Calculated properties

According to ωB97X-D3(BJ), the saddle point for the gas-phase WF₆ + Al(CH₃)₃ → W(CH₃)F₅ + Al(CH₃)₂F ligand-exchange reaction (on the singlet surface) has an unsigned imaginary frequency ν_i of 130 cm-1 and an overall charge on the first reactant's atoms by Hirshfeld (stockholder) partitioning of 0.18 e.

At the ωB97X-D3(BJ) level, the gas-phase insertion TS for SiH₂Cl₂ + SiCl₂ → SiH₂ClSiCl₃ (on the singlet surface) shows an unsigned imaginary frequency ν_i of 193 cm-1 and an overall charge on the first reactant's atoms by Hirshfeld (stockholder) partitioning of -0.01 e.

At the ωB97X-D3(BJ) level, the transition state of the gas-phase protolysis WH2Cp2 + CH3OH → WH(CH3O)Cp2 + H2 (on the singlet surface) shows an unsigned imaginary frequency ν_i of 1375 cm-1, a r(W–H) for the extra bond linking the two reactants of 2.41 Å, a Mayer bond order of the additional W–H bond between the two reactants of 0.12 and an overall charge on the first reactant's atoms by Hirshfeld (stockholder) partitioning of 0.25 e.

According to ωB97X-D3(BJ), the transition state of the gas-phase reaction MoOF4 + Si(OOH)(OSiH3)3 → MoO(OOSi(OSiH3)3)F3 + HF (singlet path; second reactant: a molecular model of a hydroperoxide; surface modeled: silica) (remark: another of the model's groups binds in the highest saddle, which may lie too low) has an unsigned imaginary frequency ν_i of 570 cm-1, a r(Mo–O) for the extra bond linking the two reactants of 2.14 Å, a Mayer bond order of the additional Mo–O bond between the two reactants of 0.36 and an overall charge on the first reactant's atoms by Hirshfeld (stockholder) partitioning of -0.12 e.